{"compound": "ordered Mg0.5Cd0.5Se", "space_group": "P-4m2, no. 115", "method": "DFT (r2SCAN)", "electron effective mass m* [m₀]": 0.18}
{"compound": "Ti4BaO9", "space_group": "Pmmn, no. 59", "method": "r2SCAN, without spin-orbit coupling, over all directions", "electron effective mass m* [m₀]": 2.39}
{"compound": "CdSbSe2Cl", "space_group": "C2/m, no. 12", "method": "r2SCAN+rVV10, without spin-orbit coupling, over all directions", "electron effective mass m* [m₀]": 0.30}
{"compound": "BiLuO3", "space_group": "R3c, no. 161", "method": "HSE06 with spin-orbit coupling where it matters, over all directions", "electron effective mass m* [m₀]": 0.90}
{"compound": "Y2MoO12Se3", "space_group": "P-1, no. 2", "method": "r2SCAN+rVV10, without spin-orbit coupling, over all directions", "electron effective mass m* [m₀]": 8.10}
{"compound": "open-framework Si (Si24)", "space_group": "Cmcm", "method": "HSE06 with spin-orbit coupling where it matters, over all directions", "electron effective mass m* [m₀]": 0.32, "experiment": "Si (phase not stated): electron mass = 0.19 m_e (light electrons (smaller of two masses))"}
{"compound": "Ba3IrC3N3", "space_group": "P63/m, no. 176", "method": "r2SCAN, without spin-orbit coupling, over all directions", "electron effective mass m* [m₀]": 0.64}
{"compound": "Ba3P6O6N8", "space_group": "P-3, no. 147", "method": "DFT (r2SCAN)", "electron effective mass m* [m₀]": 1.34}
{"compound": "AlZnAsS", "space_group": "Pmn21, no. 31", "method": "HSE06 with spin-orbit coupling where it matters, over all directions", "electron effective mass m* [m₀]": 0.29}
{"compound": "CdSb2O6", "space_group": "P-31m, no. 162", "method": "r2SCAN, without spin-orbit coupling, over all directions", "electron effective mass m* [m₀]": 0.27}
{"compound": "WAs14O24", "space_group": "P1", "method": "DFT (r2SCAN)", "electron effective mass m* [m₀]": 6.57}
{"compound": "TaGaSr2O6", "space_group": "I4/m, no. 87", "method": "HSE06 with spin-orbit coupling where it matters, over all directions", "electron effective mass m* [m₀]": 1.59}
{"compound": "Bi2Ge2S5", "space_group": "P-3m1, no. 164", "method": "r2SCAN+rVV10, without spin-orbit coupling, over all directions", "electron effective mass m* [m₀]": 0.27}
{"compound": "Ga2CuAsTe2", "space_group": "I-4m2, no. 119", "method": "r2SCAN+rVV10, without spin-orbit coupling, over all directions", "electron effective mass m* [m₀]": 0.07}
{"compound": "AlGa2N3", "space_group": "Imm2, no. 44", "method": "DFT (r2SCAN)", "electron effective mass m* [m₀]": 0.24}
{"compound": "BaZnPF", "space_group": "P4/nmm", "method": "HSE06 with spin-orbit coupling where it matters, over all directions", "electron effective mass m* [m₀]": 0.26}